Computed values

According to CCSD(T)//ωB97X-D3(BJ), the gas-phase ion-pair formation e⁻ + Sb(SiMe3)Cl2 → SbCl2⁻ + SiMe3⁺ + e⁻ (remark: not checked against measurements; a ground state's spin is unsure) has a thermochemical threshold at 0 K of 6.91 eV. According to r²SCAN-D4//ωB97X-D3(BJ), the gas-phase ion-pair formation e⁻ + P(NEtMe)2(OH) → P(NEtMe)(OH)⁻ + NEtMe⁺ (rearranged) + e⁻ (remark: not checked against measurements) has a thermochemical threshold at 0 K of 7.65 eV. According to CCSD(T)//ωB97X-D3(BJ), the gas-phase dissociative electron attachment e⁻ + ZnMe(OAc) → ZnMe + OAc⁻ (remark: not checked against measurements) has a thermochemical threshold at 0 K of 1.55 eV. According to B2GP-PLYP-D3(BJ)//ωB97X-D3(BJ), the gas-phase ion-pair formation e⁻ + FeCp(SiH3)(CO) → Fe(SiH3)(CO)⁺ (rearranged) + Cp⁻ + e⁻ (remark: not checked against measurements; spin-contaminated; a ground state's spin is unsure) has a thermochemical threshold at 0 K of 9.30 eV.